First-principles data

With DD-PBE0, we obtain for Si substituting for Hf at the (100) twin boundary in monoclinic HfO2 (charge 0, one solute atom per 1.10 nm²) (remark: not checked against measurements) a solute segregation energy to the energetically preferred site from a substitutional site in bulk HfO₂ (negative if bound) of -0.06 eV.